Calculated properties

Crystal & Space group & System & Functional & Remark & Result \\
\hline
HfSSe & C2/m & sheet, 5 layers & r²SCAN+D3(BJ) & - & mean nearest-neighbor separation 2.577 Å; thickness d from the bottommost to the topmost atom 27.67 Å; mean spacing of neighbouring layers 6.117 Å \\
TiNbO4 & Cmmm & (100) surface, 13.2 Å film & PBEsol & - & mean nearest-neighbor separation 1.907 Å; z$_{max}$ − z$_{min}$ of the slab's atomic positions 12.79 Å; minimum interatomic distance 1.810 Å \\
R-manganese dioxide(100) surface & - & thickness t = 13.6 Å & LDA & not the ground state & mean nearest-neighbor separation 1.830 Å; z$_{max}$ − z$_{min}$ of the slab's atomic positions 12.97 Å; minimum interatomic distance 1.784 Å \\
Ag$_{2}$GeS$_{3}$(100) surface & Cmc2$_{1}$ & thickness t = 11.7 Å & PBEsol & - & mean nearest-neighbor separation 2.291 Å; z$_{max}$ − z$_{min}$ of the slab's atomic positions 9.642 Å; minimum interatomic distance 2.176 Å \\
Pb$_{3}$SnSeTe$_{3}$(110) surface & P4/mmm & thickness t = 9.7 Å & PBE & - & mean nearest-neighbor separation 3.109 Å; z$_{max}$ − z$_{min}$ of the slab's atomic positions 6.532 Å; minimum interatomic distance 2.949 Å \\
Mg$_{2}$BeCd$_{2}$Te$_{5}$(11$\bar{2}$0) surface & R3m & thickness t = 4.5 Å & PBE & - & mean nearest-neighbor separation 2.649 Å; z$_{max}$ − z$_{min}$ of the slab's atomic positions 2.959 Å; minimum interatomic distance 2.373 Å \\
Sn$_{3}$Se$_{4}$S$_{2}$ & P$\bar{1}$ & 2D form, 2L & r²SCAN+D3(BJ) & - & mean nearest-neighbor separation 2.633 Å; thickness d from the bottommost to the topmost atom 9.376 Å; mean spacing of neighbouring layers 6.187 Å \\
BiSbS$_{3}$ & R3m & 2D form, 2L & PBE+D3(BJ) & - & mean nearest-neighbor separation 2.735 Å; thickness d from the bottommost to the topmost atom 15.72 Å; mean spacing of neighbouring layers 9.156 Å \\
TaNbC$_{2}$(11$\bar{2}$0) surface & P$\bar{6}$m2 & thickness t = 9.1 Å & PBEsol & - & mean nearest-neighbor separation 2.151 Å; z$_{max}$ − z$_{min}$ of the slab's atomic positions 7.459 Å; minimum interatomic distance 2.023 Å \\
β-lead(II) oxide & Pbcm & 2D form, 2L & PBE+D3(BJ) & - & mean nearest-neighbor separation 2.250 Å; thickness d from the bottommost to the topmost atom 8.638 Å; mean spacing of neighbouring layers 5.914 Å \\
ZrTi$_{2}$N$_{3}$(010) surface & Immm & thickness t = 4.4 Å & PBEsol & - & mean nearest-neighbor separation 2.090 Å; z$_{max}$ − z$_{min}$ of the slab's atomic positions 2.287 Å; minimum interatomic distance 2.060 Å \\
cubic cadmium sulfide(110) surface & F$\bar{4}$3m & thickness t = 10.4 Å & PBE & - & mean nearest-neighbor separation 2.515 Å; z$_{max}$ − z$_{min}$ of the slab's atomic positions 8.653 Å; minimum interatomic distance 2.475 Å \\
AlIr & R-3m & (11-20) surface, 8.4 Å film & LDA & - & mean nearest-neighbor separation 2.541 Å; z$_{max}$ − z$_{min}$ of the slab's atomic positions 7.166 Å; minimum interatomic distance 2.469 Å \\
MoSSe & P$\bar{3}$m1 & 2D form, 2L & r²SCAN+D3(BJ) & - & mean nearest-neighbor separation 2.446 Å; thickness d from the bottommost to the topmost atom 9.579 Å; mean spacing of neighbouring layers 6.365 Å \\
In$_{2}$GaAlP$_{4}$(11$\bar{2}$0) surface & P3m1 & thickness t = 4.0 Å & PBE & - & mean nearest-neighbor separation 2.387 Å; z$_{max}$ − z$_{min}$ of the slab's atomic positions 2.708 Å; minimum interatomic distance 2.310 Å \\
InGaSe$_{2}$ & R3m & 2D form, 4L & PBE+D3(BJ) & - & mean nearest-neighbor separation 2.572 Å; thickness d from the bottommost to the topmost atom 29.56 Å; mean spacing of neighbouring layers 8.147 Å \\
PtFe$_{3}$ & - & (111)-oriented slab, thickness ≈ 8 Å, Pd substituted for the outermost Pt & PBEsol & - & mean nearest-neighbor separation 2.546 Å; thickness d from the bottommost to the topmost atom 6.431 Å; nearest-neighbour distance from a substitution site to the rest of the slab 2.599 Å \\
MoNiSi(110) surface & F$\bar{4}$3m & thickness t = 9.8 Å & PBEsol & - & mean nearest-neighbor separation 2.356 Å; z$_{max}$ − z$_{min}$ of the slab's atomic positions 7.912 Å; minimum interatomic distance 2.316 Å \\
AgCuIn$_{2}$S$_{4}$(100) surface & I$\bar{4}$ & thickness t = 8.4 Å & PBEsol & - & mean nearest-neighbor separation 2.317 Å; z$_{max}$ − z$_{min}$ of the slab's atomic positions 8.561 Å; minimum interatomic distance 2.098 Å \\
WMo$_{2}$CrN$_{4}$(11$\bar{2}$0) surface & P$\bar{3}$m1 & thickness t = 5.6 Å & LDA & doubtful & mean nearest-neighbor separation 1.997 Å; z$_{max}$ − z$_{min}$ of the slab's atomic positions 4.068 Å; minimum interatomic distance 1.874 Å \\
MoSeTe & P$\bar{3}$m1 & 2D form, 3L & rev-vdW-DF2 & - & mean nearest-neighbor separation 2.610 Å; thickness d from the bottommost to the topmost atom 17.07 Å; mean spacing of neighbouring layers 6.787 Å \\
tetragonal rutile tin dioxide(001) surface & - & thickness t = 8.0 Å & PBEsol & - & mean nearest-neighbor separation 2.006 Å; z$_{max}$ − z$_{min}$ of the slab's atomic positions 6.646 Å; minimum interatomic distance 1.965 Å \\
CuAu(010) surface & C2/m & thickness t = 5.5 Å & PBE & - & mean nearest-neighbor separation 2.672 Å; z$_{max}$ − z$_{min}$ of the slab's atomic positions 3.985 Å; minimum interatomic distance 2.647 Å \\
MgCdZnO$_{3}$(010) surface & Cm & thickness t = 6.6 Å & PBEsol & - & mean nearest-neighbor separation 1.940 Å; z$_{max}$ − z$_{min}$ of the slab's atomic positions 5.118 Å; minimum interatomic distance 1.845 Å \\
L12 Ag$_{3}$Au(111) surface & - & thickness t = 9.6 Å & PBE & - & mean nearest-neighbor separation 2.911 Å; z$_{max}$ − z$_{min}$ of the slab's atomic positions 7.154 Å; minimum interatomic distance 2.905 Å \\
GeSiO$_{4}$(010) surface & Cmmm & thickness t = 12.3 Å & r2SCAN & - & mean nearest-neighbor separation 1.790 Å; z$_{max}$ − z$_{min}$ of the slab's atomic positions 11.58 Å; minimum interatomic distance 1.690 Å \\
CdHgS$_{2}$(100) surface & Pmn2$_{1}$ & thickness t = 4.2 Å & r2SCAN & - & mean nearest-neighbor separation 2.461 Å; z$_{max}$ − z$_{min}$ of the slab's atomic positions 2.488 Å; minimum interatomic distance 2.457 Å \\
Co$_{3}$Pd(100) surface & Imm2 & thickness t = 6.4 Å & PBEsol & - & mean nearest-neighbor separation 2.388 Å; z$_{max}$ − z$_{min}$ of the slab's atomic positions 5.424 Å; minimum interatomic distance 2.330 Å \\
AlBNSb(11$\bar{2}$0) surface & P3m1 & thickness t = 3.4 Å & r2SCAN & - & mean nearest-neighbor separation 1.719 Å; z$_{max}$ − z$_{min}$ of the slab's atomic positions 2.765 Å; minimum interatomic distance 1.404 Å \\
rhombohedral lanthanum aluminate(11$\bar{2}$0) surface & - & thickness t = 8.0 Å & PBEsol & - & mean nearest-neighbor separation 1.959 Å; z$_{max}$ − z$_{min}$ of the slab's atomic positions 7.332 Å; minimum interatomic distance 1.818 Å \\
LiBiSeTe(100) surface & Pmn2$_{1}$ & thickness t = 8.9 Å & PBEsol & - & mean nearest-neighbor separation 2.775 Å; z$_{max}$ − z$_{min}$ of the slab's atomic positions 7.096 Å; minimum interatomic distance 2.520 Å \\
NaInF4 & R-3m & (11-20) surface, 3.9 Å film & PBE & - & mean nearest-neighbor separation 2.114 Å; z$_{max}$ − z$_{min}$ of the slab's atomic positions 2.558 Å; minimum interatomic distance 2.038 Å \\